First-principles data

| formula | symmetry | case | theory | remark | result |
|---|---|---|---|---|---|
| PdIrNb$_2$Si$_2$ | Pmc2$_1$ | (010) slab, film thickness 14.6 Å | r²SCAN | - | calculated E$_g$ 0.00 eV |
| Nb2VWC3 | R3m | (11-20) surface, 7.7 Å film | HSE06 | - | calculated E$_g$ 0.00 eV |
| BZO | Imma | Sc at the Zr position (Sc$_{\mathrm{Zr}}$), substitution level 1/8 | PBEsol | doubtful: the moment doesn't fit the electron count, so bands are partly filled on this k-mesh | net spin magnetization integrated over the cell 0.743 Bohr magnetons; maximum site-projected spin moment 0.064 Bohr magnetons |
| Au$_2$Ti | I4/mmm | (101) slab, film thickness 9.5 Å | PBEsol | - | specific surface energy 2.15 J/m^2 |